DFT results

Formula; Symmetry; Theory; V_zz at the Ta nucleus [×10²¹ V/m²]; Asymmetry parameter of the electric field gradient at Ta; Magnitude of the Ta quadrupole coupling constant [MHz]; Ta NQR frequency ν_NQR (highest line) [MHz]; V_zz at the Cr nucleus [×10²¹ V/m²]; Asymmetry parameter of the electric field gradient at Cr
tantalum chromium silicide (Ta2Cr3Si); R-3m, rhombohedral; r²SCAN; -8.54; 0.00; 654; 140; 5.31; 0.86